Computed values

| Formula | Space group | Case | Functional | Remark | Pair interaction energy (negative = attractive) [eV] |
|---|---|---|---|---|---|
| In$_{2}$Pd$_{4}$LaSr$_{9}$ | P1 | intermediate defect pair | HSE06 | doubtful: it includes the strain energy of another functional's geometry | 0.046 |
| Sc6FeRu8Sn3 | Cm | middle pair | PET-OMat-S (machine-learned potential) | - | -0.047 |
| Mg$_{2}$Ca$_{7}$SN$_{5}$ | P1 | far configuration | PBEsol | doubtful: the cells may differ in a second way, such as a distortion that only some of them made, so their differences needn't come from the stated change | 0.079 |
| Sn$_{2}$Cd$_{2}$Ag$_{4}$Te$_{7}$Se | Cm | intermediate defect pair | r2SCAN | - | 0.000 |
| Ga$_{3}$In$_{9}$SbSe$_{11}$ | P3 | far configuration | r2SCAN+D4 | - | -0.286 |
| V$_{4}$O$_{9}$Br | P1 | far configuration | r2SCAN | doubtful: it includes the strain energy of another functional's geometry | 0.272 |
| Au$_{4}$Nb$_{11}$Ca | C2 | intermediate defect pair | PET-OMAD-S (machine-learned potential) | - | -0.114 |
| Pt3BSi8P6 | P1 | far pair | BEEF-vdW | doubtful: it includes the strain energy of another functional's geometry | 0.618 |
| Ge$_{2}$Si$_{13}$As | P1 | small pair separation | HSE06 | doubtful: it includes the strain energy of another functional's geometry | -0.201 |
| Zn$_{2}$Pt$_{4}$Sc$_{7}$Zr | Cm | intermediate defect pair | r2SCAN+rVV10 | doubtful: it includes the strain energy of another functional's geometry | -0.133 |
| Sn$_{2}$Mg$_{25}$Te$_{27}$ | R3m | far configuration | HSE06 | - | -0.057 |
| Ge$_{7}$SbSi$_{16}$ | P$\bar{3}$m1 | far configuration | MS-PBEl | doubtful: it includes the strain energy of another functional's geometry | 0.055 |
| Ta2Mo2Si2BC5 | P3m1 | far pair | r2SCAN | doubtful: the cells may differ in a second way, such as a distortion that only some of them made, so their differences needn't come from the stated change | 0.264 |
| Rh$_{5}$PdMo$_{3}$Zr$_{9}$ | P312 | far configuration | HSE06 | doubtful: it includes the strain energy of another functional's geometry | -0.209 |
| Cd$_{4}$Sr$_{6}$GeP$_{7}$ | C2/m | small pair separation | N12-SX | doubtful: it includes the strain energy of another functional's geometry | -0.169 |
| Ga$_{8}$PGeAs$_{5}$Sb | P1 | small pair separation | r2SCAN+SOC | doubtful: it includes the strain energy of another functional's geometry | 0.055 |
| Mg$_{2}$Ba$_{4}$AsO$_{5}$ | C2 | small pair separation | PET-OMat-S (machine-learned potential) | - | -3.047 |
| ZnW8N9 | Cc | middle pair | CHGNet 0.3.0 (machine-learned potential) | doubtful: the cell, or its vacuum, may be too small for this result | 0.206 |
| GaZn$_{7}$Ag$_{3}$Sr$_{3}$ | P1 | small pair separation | MACE-MPA-0 (machine-learned potential) | - | 0.084 |
| Y3Ta6ON11 | Amm2 | close pair | HSE06 | doubtful: it includes the strain energy of another functional's geometry | 0.092 |
| Sr$_{2}$Ba$_{2}$Ge$_{2}$AsSe$_{7}$ | P1 | small pair separation | HISS | doubtful: it includes the strain energy of another functional's geometry | -1.010 |
| SrNi10Au2B6 | P1 | close pair | r2SCAN+SOC | doubtful: it includes the strain energy of another functional's geometry | -0.077 |
| Ga$_{2}$Li$_{10}$SeS$_{7}$ | P$\bar{1}$ | intermediate defect pair | PBEsol | - | -0.007 |
| PbMg$_{5}$Ge$_{6}$O$_{18}$ | P1 | small pair separation | r2SCAN | doubtful: the reference from which the result counts may be unsound | -1.239 |
| Pb$_{7}$GaS$_{4}$Te$_{4}$ | P1 | far configuration | GAM | doubtful: it includes the strain energy of another functional's geometry | -0.111 |
| Nb$_{2}$Ti$_{8}$C$_{7}$N | Cc | far configuration | GFN1-xTB (tight binding) | - | 0.024 |
| Ga$_{4}$In$_{4}$Te$_{7}$I | P1 | intermediate defect pair | PET-OMAD-S (machine-learned potential) | - | 0.218 |
| AlZn5SeTe5 | P1 | close pair | HSE06 | doubtful: it includes the strain energy of another functional's geometry | -1.352 |
| SnAl$_{8}$Sr$_{9}$Si$_{18}$ | C2/m | far configuration | HSE06 | doubtful: it includes the strain energy of another functional's geometry | 0.131 |
| Ir7SbSi10 | P1 | far pair | HISS | doubtful: it includes the strain energy of another functional's geometry | -0.480 |
| La3NiInSbS6 | P1 | middle pair | PBEsol | not the ground state; doubtful: the reference from which the result counts may be unsound | -2.454 |
| Ag11AuSn4 | Pm | far pair | r2SCAN+D3(BJ) | doubtful: it includes the strain energy of another functional's geometry | 0.029 |